Calculated properties

- RbHI2 (I4/mcm, no. 140): EV93 orientationally averaged electronic relative permittivity εr,∞ 3.177, isotropically averaged refractive index n(λ → ∞) 1.782, double refraction (ne − no) -0.265